r²SCAN with HSE06 band edges predicts that a N_Se center in orthorhombic Ga5P3Se3 (Pmm2) (site 2h at 0.5 0.34 0.73) (remark: further charges may be stable) has a full width at half maximum of the emission band at 300 K for electron capture at charge 0 of 0.37 eV.
r²SCAN with HSE06 band edges gives a Dy_i center in cubic Dy2O3 an emission bandwidth at 300 K for hole capture by a center of charge +2 of 0.57 eV.